Within MACE-MPA-0 (machine-learned potential), TiCu3In2 (P4/mmm) is found to have a bulk modulus of 82 GPa.

Within PET-OMAD-S (machine-learned potential), AgAl7 (Pmmm) is found to have a bulk modulus of 85 GPa.

Rb2CaF4 (I4/mmm) was studied in PBEsol, where its bulk modulus equals 39 GPa.

TaTiSi (I4/mmm) was studied in HSE06, where its bulk modulus equals 190 GPa.

Within PET-OMat-S+D3(BJ) (machine-learned potential), Hg3Se2Te (C2) is found to have a bulk modulus of 29 GPa.

Within CAM-B3LYP+SOC, BaCa3Te4 (P4/mmm) is found to have a bulk modulus of 36 GPa.

Ca2Rh2Mg (Immm) was studied in PET-OMAD-S (machine-learned potential), where its bulk modulus equals 67 GPa.

Within PBEsol, Sc6B2InSn (Fm-3m) is found to have a bulk modulus of 86 GPa.

ScNi2P2 (P-3m1) was studied in PBEsol, where its bulk modulus equals 144 GPa.

BaBe2As2 (I4/mmm) was studied in MACE-MPA-0 (machine-learned potential), where its bulk modulus equals 71 GPa.

ZnIn2GeO6 (P-3m1) was studied in rVV10, where its bulk modulus equals 85 GPa.

Cr2MoRh6Pt3 (C2/m) was studied in SevenNet-0 (machine-learned potential), where its bulk modulus equals 244 GPa.